Calculated properties

sequential thermal exposure of Si/Ti-terminated Ti₅Si₃(0001) to Ti(N(CH₃)₂)4 and then SiH₄ for Ti₅Si₃ ALD, doses: 10 Pa for 2 s then 100 Pa for 10 s, with 5 s purges
functional: a mean-field microkinetic model on optB88-vdW//rev-vdW-DF2 (worse than guessing on published processes)
remark: this model missed its lab check; the model has no sink for the precursor's carbon, so any that stays limits growth; no growth of Ti5Si3, with solid SiC favoured; that may be false, as this functional puts deposition too far uphill
net Si deposition per ALD cycle at 300 °C: 0.00 atoms/nm²
net Ti deposition per ALD cycle at 300 °C: 0.00 atoms/nm²
net Si deposition per ALD cycle at 400 °C: 0.00 atoms/nm²
net Ti deposition per ALD cycle at 400 °C: 0.00 atoms/nm²

thermal ALD of ZrSi2 on Si-terminated ZrSi2(021) (axes c < a < b) from ZrCpCl3, then SiCl4, then H2, doses: 10 Pa for 2 s then 100 Pa for 10 s then 100 Pa for 10 s, with 5 s purges
functional: a mean-field microkinetic model on r2SCAN+rVV10//rev-vdW-DF2 (worse than guessing on published processes)
remark: this model missed its lab check; the model has no sink for the precursor's carbon, so any that stays limits growth; some by-products' volatility is assumed; no growth of ZrSi2; that may be false, as this functional puts deposition too far uphill
net Si deposition per ALD cycle at 100 °C: 0.00 atoms/nm²
net Zr deposition per ALD cycle at 100 °C: 0.00 atoms/nm²
net Si deposition per ALD cycle at 200 °C: 0.00 atoms/nm²
net Zr deposition per ALD cycle at 200 °C: 0.00 atoms/nm²
net Si deposition per ALD cycle at 300 °C: 0.00 atoms/nm²
net Zr deposition per ALD cycle at 300 °C: 0.00 atoms/nm²